{"formula": "ZrN(100) + 19.1 F/nm² (adsorbed on the bare surface)", "case": "removal of one surface atom as ZrF(g), lateral cell area of 0.84 nm²", "xc": "RPBE//r2SCAN+rVV10", "remark": "not checked against measurements; a rebuilt layer, which a real surface needn't reach; an upper bound; the slab may be too thin", "energy of removal at the most favourable site found, using surface ligands where any are needed [eV]": 8.84}
{"formula": "Cl-terminated Ge(111) (one Cl per top Ge atom) with 3.2 Cl per nm² additionally adsorbed", "case": "removal of one surface atom as GeCl4(g), lateral cell area of 1.25 nm²", "xc": "r2SCAN+rVV10", "remark": "not checked against measurements; a rebuilt layer, which a real surface needn't reach; an upper bound", "energy of removal at the most favourable site found, using surface ligands where any are needed [eV]": 1.20}
{"formula": "HBr/Si(100) at a coverage of 6.8 HBr per nm², starting from the clean p(2×2) buckled-dimer surface", "case": "removal of one surface atom as SiBr2(g), lateral cell area of 1.18 nm²", "xc": "RPBE//r2SCAN+rVV10", "remark": "not checked against measurements; a rebuilt layer, which a real surface needn't reach; an upper bound", "energy of removal at the most favourable site found, using surface ligands where any are needed [eV]": 0.76}
{"formula": "Si0.5Ge0.5(100)-(2×1) with one H per dimer atom, at an adsorbed HCl amount of 3.3 nm⁻²", "case": "removal of one surface atom as SiCl4(g), lateral cell area of 1.23 nm²", "xc": "RPBE//r2SCAN+rVV10", "remark": "not checked against measurements; a rebuilt layer, which a real surface needn't reach; an upper bound; one random arrangement of the alloy", "energy of removal at the most favourable site found, using surface ligands where any are needed [eV]": 0.96}